First-principles data

- AlInSSe₂ in a single α-In₂Se₃-type layer with bottom-up stacking Se, Al, S, In, Se, polarization-flipped form with the fourfold metal on top, at the lattice of the polar form with the fourfold metal at the bottom: DFT (PBEsol) (remark: not checked against measurements) relative energy with respect to the polar structure 168.60 meV per 5-atom cell, electrostatic potential difference (top vacuum minus bottom vacuum) 1.641 V
- AlInS₂Se in a single α-In₂Se₃-type layer with bottom-up stacking S, Al, Se, In, S, the polar form is the one with its fourfold metal below, lowest form kept from a search in a 1×1 cell, on the polar form's lattice, space group P3m1: r2SCAN+rVV10 (remark: not checked against measurements; only roughly relaxed, and may have returned to the polar or another known form) relative energy with respect to the polar structure -12.00 meV per 5-atom cell, unsigned electrostatic potential step across it 1.88 V, geometric thickness (between the outermost planes of atomic centers) 6.23 Å
- monolayer of In₂S₂Se adopting the α-In₂Se₃ structure, layer sequence Se–In–S–In–S from top to bottom, E(AbCaB) − E(polar, fourfold metal below), AbCaB with sixfold metals and centred middle anion on its own relaxed lattice: DFT (PBEsol) (remark: not checked against measurements) relative energy with respect to the polar structure 41.70 meV per 5-atom cell